First-principles data

Crystal; Symmetry; System; Functional; Remark; Result
IGZO; #10; substitutional silver on the gallium site (AgGa), ordered-cation model, ground-state structure for each q; r²SCAN; not checked against measurements; "lowest eigenvalue of the elastic dipole tensor in charge state 0 (positive for lattice expansion) 4.7 eV; intermediate principal elastic dipole component, charge 0 (sign convention: positive = expansive) 9.9 eV; largest eigenvalue of the defect force-dipole tensor at charge 0 (positive when the defect expands the lattice) 11.2 eV"
amorphous In-Ga-Zn oxide (In:Ga:Zn = 3:1:2); -; O atom (bonded to 1 In, 1 Ga and 1 Zn at 1.80 to 2.05 Å), defect-free, quenched sample 5; r²SCAN; "such values missed their lab check; a learned potential made the glass"; "¹⁷O quadrupole coupling C_Q (eQV_zz/h) 5.38 MHz; asymmetry ηQ of the quadrupole coupling tensor 0.67"
α-cristobalite SiO2(101) with 4.9 single silanols per nm²; -; "reaction O-Hf(OMe)3* + H2O → O-Hf(OH)(OMe)2* + MeOH (co-reactant's ligand exchange; following O-H* + Hf(OMe)4 → O-Hf(OMe)3* + MeOH; the grafted Hf is bonded to one O and one OH of the surface), 1.63 nm² cell"; transition-state theory on rev-vdW-DF2//r2SCAN+rVV10; "r2SCAN+rVV10 missed its lab check on barriers; the products lie above the transition state"; "lg(k/s⁻¹), adsorbed state → TS, at 100 °C 9.3; lg(k/s⁻¹), adsorbed state → TS, at 200 °C 10.0; lg(k/s⁻¹), adsorbed state → TS, at 300 °C 10.4; lg(k/s⁻¹), adsorbed state → TS, at 400 °C 10.7"
glassy ZrF₄; -; reaction Zr* + F* + SiCl4(g) → ZrCl* + SiFCl3(g) at a top Zr atom (originally bonded to 6 F), cell area 1.39 nm²; ωB97M-V//r2SCAN+rVV10; "not checked against measurements; one site of one small amorphous model"; reaction energy for uptake of the ligand -0.24 eV
β-Si₃N₄(0001) surface bearing 6.0 NH₂ and 6.0 NH per nm², with adsorbed SO₂; -; not dissociated, surface concentration 0.67E14 cm-2; r2SCAN+rVV10; -; "surface distortion energy 0.23 eV; deformation energy of the adsorbate 0.04 eV; ΔE_int of the deformed adsorbate and slab -0.95 eV; nonlocal dispersion contribution to the adsorption energy -0.16 eV; adsorption-induced change in zero-point energy 0.04 eV; ω_max of the adsorbate (harmonic) 1278 1/cm"
bare (111)-oriented copper surface; -; "I atom (bonded to Zr, and to Cu of the surface; one of 2 alike) of intact adsorbed ZrI4, at a coverage of 1.14/nm²"; PBEsol ΔSCF on r2SCAN+rVV10 geometries; not checked against measurements; I 3d5/2 XPS chemical shift referenced to I bonded to Zr in the free ZrI₄ molecule after addition of the adsorbate-free surface's work function -1.67 eV
ZrCl₄ on a fluorinated bixbyite In₂O₃(111) slab with 3.4 F in bridging sites per nm²; -; not dissociated, surface concentration 0.56E14 cm-2; r2SCAN+rVV10; a bond of the surface opens; "surface distortion energy 2.70 eV; deformation energy of the adsorbate 1.93 eV; ΔE_int of the deformed adsorbate and slab -7.34 eV; nonlocal dispersion contribution to the adsorption energy -0.58 eV; adsorption-induced change in zero-point energy 0.03 eV; ω_max of the adsorbate (harmonic) 512 1/cm"
thermal ALD Rh on Rh(111), pulse sequence Rh(CH₂CHCH₂)₃ → O₂ → NH₃; -; doses: 10 Pa for 2 s then 100 Pa for 10 s then 100 Pa for 10 s, with 5 s purges; a mean-field microkinetic model on optB88-vdW//rev-vdW-DF2 (worse than guessing on published processes); "this model missed its lab check; the model has no sink for the precursor's carbon, so any that stays limits growth; no growth of Rh, with solid C favoured; that may be false, as this functional puts deposition too far uphill"; net areal density of Rh atoms added per cycle at 100 °C 0.00 atoms/nm²